{"formula": "NaBaAgSnTe2S2", "sg": "C2", "xc": "HISS", "remark": "doubtful: it includes the strain energy of another functional's geometry", "excess enthalpy over a mechanical mixture of I4̄ NaBaAgSnS₄ and I4̄ NaBaAgSnTe₄ [meV/atom]": 20.43}
{"formula": "ordered Sc₀.₅Al₀.₅N", "sg": "I4₁/amd, no. 141", "case": "at 12 GPa", "xc": "PET-OMat-S (machine-learned potential)", "cell volume per atom [A^3/atom]": 10}
{"formula": "ScTiFe₂Re₂", "sg": "Imm2, no. 44", "xc": "LDA", "remark": "doubtful: it includes the strain energy of another functional's geometry", "heat of formation [eV atom⁻¹]": -0.2}
{"formula": "MgCdHgSeTe₂", "sg": "P1, no. 1", "xc": "PBEsol0", "cell volume per atom [A^3/atom]": 31}